DFT results

HISS gives a neutral Cu vacancy in Ba2UCu2S5 (C2/m) (30-atom cell) a calculated occupied-unoccupied gap of 0.443 eV, a M_tot per cell of 5 Bohr magnetons and a max. atomic spin moment m_s of 1.835 Bohr magnetons. r2SCAN+D4 gives As substituting for Te in Ga2Se2Te (I41md) (1 in 6) a calculated occupied-unoccupied gap of 0.649 eV. MS-PBEl gives Ga3In4Sb7 (No. 146) a calculated occupied-unoccupied gap of 0.000 eV. hybrid DFT (HSE06) gives Cu substituting for Sn in LiNbO3-type ZnSnO3 (R3c) (1 in 8) a calculated occupied-unoccupied gap of 0.000 eV, a M_tot per cell of 1 Bohr magnetons and a max. atomic spin moment m_s of 1.084 Bohr magnetons. HSE06+D3(BJ) gives HgP2 (P-3m1) a calculated occupied-unoccupied gap of 0.130 eV. hybrid DFT (HSE06) gives Ti-site W (W_Ti) in Ti2ZrH4 (No. 227) (1 out of 16) a calculated occupied-unoccupied gap of 0.000 eV. GFN1-xTB (tight binding) gives Pt7SbS8 (No. 1) (intermediate pair configuration) a calculated occupied-unoccupied gap of 0.000 eV. DD-r2SCANH predicts that a neutral vacancy on the Cd sublattice (V_Cd) (site 4 of 4) in ZnHgCd4S6 (No. 156) (36-site supercell) has a calculated occupied-unoccupied gap of 0.000 eV. WC gives a neutral vacancy on the N sublattice (V_N) (site 2 of 2) in Al2NP (No. 156) (32-site supercell) a calculated occupied-unoccupied gap of 0.000 eV. hybrid DFT (HSE06) predicts that Ti-site Ir (Ir_Ti) in D019 AlTi3 (1 out of 18) has a calculated occupied-unoccupied gap of 0.000 eV. hybrid DFT (HSE06) predicts that ordered Cd0.125Hg0.875Te (No. 8) has a calculated occupied-unoccupied gap of 0.000 eV. vdW-DF3-opt1 predicts that Cd-site Hg (Hg_Cd) (site 5 of 5) in ordered Cd0.625Zn0.375S0.75Te0.25 (No. 160) (1 out of 15) has a calculated occupied-unoccupied gap of 0.000 eV. DFT (LDA) predicts that S-site Br (Br_S) in epsilon-In2S3 (1 out of 18) has a calculated occupied-unoccupied gap of 0.000 eV. hybrid DFT (HSE06) predicts that Te-site Po (Po_Te) (site 2 of 2) in Sn6S2SeTe3 (No. 12) (1 out of 9) has a calculated occupied-unoccupied gap of 0.000 eV. r2SCAN+D3(BJ) gives Se-site I (I_Se) (site 5 of 5) in Pt2Hf3Se10 (No. 12) (5% I doping) a calculated occupied-unoccupied gap of 0.000 eV. hybrid DFT (HSE06) gives a substitutional Cd dopant (Cd_Hg) (site 1 of 2) in Hg (No. 194) (6.25% Cd doping) a calculated occupied-unoccupied gap of 0.000 eV.